Computed values

Ba2SrGe6 [Immm]
functional: DFT-r2SCAN
ΔE_f: -0.5 eV per atom